DFT results

[PET-OMat-S (machine-learned potential)] Ti5V2 [I4/mmm, #139]: Hill shear modulus = 15.95 GPa, VRH Young's modulus = 45.61 GPa, C11 = 164.9 GPa, C12 = 72.41 GPa, C13 = 90.51 GPa, C33 = 134.4 GPa
[PBEsol] Zn2Cd2SSeTe2 [Amm2, #38]: average electron effective mass = 0.07 m₀
[PBEsol] Ba2Pd4AuBi3 [P-4m2, #115]: lowest Γ-point phonon frequency excluding acoustic modes (imaginary reported as negative) = -40.30 1/cm
[PBEsol] Fe2Pt7 [P-31m, #162], [0001] axis strained uniaxially by +1.5%: unit cell dimension a = 4.724 Å, unit cell dimension c = 6.757 Å, ρ_calc = 18.78 g cm⁻³, average nearest-neighbor distance = 2.685 Å, shortest Fe nearest-neighbour distance = 2.683 Å, distance from iron to the furthest atom in its first coordination sphere = 2.728 Å